formula, symmetry, functional, remark, energy of mixing from Al3NPSb and Al3NPAs in the Cm structure [meV/atom]
Al6N2P2SbAs, P1, MS-B86bl, doubtful: it includes the strain energy of another functional's geometry, 11.08